Computed values

Task: estimate the r2SCAN+U result for Cu1 F6 Si1 (space group P-1, No. 2) (remark: the magnetic order is undecided).
Answer: net magnetic moment 0.1 μB per atom

Q: What does r²SCAN give for pyrochlore Y2Hf2O7 (space group Fd-3m)?
A: The mass that the first step takes up as Si is 8.7 %.

Q: What does G0W0 with spin-orbit coupling give for cubic ZnIn2S4 (space group Fd-3m, No. 227)?
A: The computed band gap is 2.6 eV.
As measured, ZnIn2S4 (Fd-3m) has a band gap of 2.4 eV (spinel, 80 K, photoluminescence and resonant Raman).

Task: estimate the G0W0@r2SCAN (with r2SCAN's spin-orbit coupling added) result for Ge1 Te2 Tl1 (space group P21/c, No. 14).
Answer: computed least direct gap by G0W0 with spin-orbit coupling 1.07 eV and computed excess of the least direct gap over the band gap by G0W0 with spin-orbit coupling 0.00 eV

Q: What does r²SCAN give for CoScI (space group F-43m)?
A: The net magnetic moment is 0.2 μB per atom.

Task: estimate the r²SCAN result for Al32 O47 (space group P1, No. 1).
Answer: net magnetic moment 0.0 μB per atom

Task: estimate the r²SCAN result for Y14N9S5 (space group R-3m).
Answer: net magnetic moment 0.0 μB per atom

Q: What does r2SCAN+rVV10 give for Zn2AuAlTe4 (space group Pmn21)?
A: The density is 6.21 g/cm³, the energy above competing phases is 36 meV/atom and the cohesive energy is 3.01 eV/atom.

Q: What does r²SCAN give for F4 Lu1 Rb1 (space group Cmcm, No. 63) (remark: without LO-TO splitting)?
A: The highest zone-center phonon frequency is 537 cm⁻¹.

Q: What does r2SCAN+U give for Ni3 O14 Y4 Zr1 (space group R-3m, No. 166)?
A: The volume is 11 Å³ per atom.

Q: What does r²SCAN give for Ba11 F1 H24 K1 O3 Os1 Ru3 (space group Pm, No. 6)?
A: The formation energy is -1.0 eV per atom.

Task: estimate the HSE06, with r2SCAN's spin-orbit correction result for ordered In0.5Ga0.5S (space group R3m, No. 160) (wavelength: 355, thickness: 2000, diameter: 50, bias: 3, gap: HSE06, bands: semilocal).
Answer: computed band gap in the photodiode 2.37 eV

Task: estimate the r2SCAN+rVV10 result for Sn3Ta2O6 (space group P63/mcm).
Answer: density 7.40 g/cm³, energy above competing phases 174 meV/atom, cohesive energy 6.13 eV/atom and states at Fermi level 0.17 per eV per atom

Q: What does r²SCAN give for Ag1 Al3 (space group Pm-3m, No. 221)?
A: The formation energy is 0.1 eV per atom.

Q: What does r²SCAN give for SbAs3O6 (space group P213) (temperature: 300)?
A: The lattice thermal conductivity in its best direction at 300 K by the Boltzmann equation in r2SCAN is 0.38 W/(m K), the mean lattice thermal conductivity with one isotope of each element at 300 K by the Boltzmann equation in r2SCAN is 0.38 W/(m K), the share of the heat-carrying phonons' scattering that is by four-phonon collisions at 300 K by the Boltzmann equation in r2SCAN is 21.0 %, the free path beyond which half of the heat is carried at 300 K by the Boltzmann equation in r2SCAN is 2.4 nm, the lattice thermal conductivity along a at 300 K by the Boltzmann equation in r2SCAN is 0.38 W/(m K) and the lattice thermal conductivity along b at 300 K by the Boltzmann equation in r2SCAN is 0.38 W/(m K).

Q: What does r²SCAN give for Ge2 O6 Sn1 (space group P321, No. 150)?
A: The bulk modulus is 235 GPa.

Task: estimate the r²SCAN result for anti-ThCr2Si2-type La2BiO2.
Answer: least plasma energy over polarisations 0.17 eV, ratio of the second-greatest to the greatest of the three principal plasma energies 1, share of sunlight that a flat surface absorbs 52 %, transmittance of daylight through a film 10 nm thick 93 %, plasmonic quality −ε1/ε2 at 633 nm 0.00 and reflectance at 633 nm 43 %

Q: What does r²SCAN give for Co1 Re1 Tb1 (space group Imma, No. 74)?
A: The mean linear thermal expansion at 300 K in the full quasi-harmonic approximation by r2SCAN is 8.5 10⁻⁶/K, the share of the positive part of the expansion at 300 K that modes with a negative Grüneisen parameter cancel, by r2SCAN is 0.00 % and the thermal stress on silicon for each kelvin (from the expansion by r2SCAN) is 1.18 MPa/K.

Q: What does r²SCAN give for SrPtAl4Si2 (space group P4/mmm)?
A: The formation energy is -0.6 eV per atom.

Task: estimate the r2SCAN+rVV10 result for CdIn2SnP4 (space group I-42m) (temperature: 300).
Answer: lattice thermal conductivity along c at 300 K by the Boltzmann equation in r2SCAN 26.18 W/(m K)

Task: estimate the r²SCAN result for Co2 Si3 Te3 (space group R-3, No. 148).
Answer: density 6.23 g/cm³, energy above competing phases 156 meV/atom and cohesive energy 3.91 eV/atom

Task: estimate the r2SCAN+U result for Co1 Cu8 O24 Ta6 Zn1 (space group R-3, No. 148).
Answer: free path beyond which half of the heat is carried at 300 K by the Boltzmann equation in r2SCAN+U 3.3 nm and share of the heat-carrying phonons' scattering that is by four-phonon collisions at 300 K by the Boltzmann equation in r2SCAN+U 26.7 %

Q: What does HSE06 give for ZnRe2O8 (space group P-3m1)?
A: The mean hole mass within the layers in HSE06 is 3.66 mₑ.

Task: estimate the r²SCAN result for Hf1 Li2 N4 W1 (space group Pmn21, No. 31).
Answer: bulk modulus 107 GPa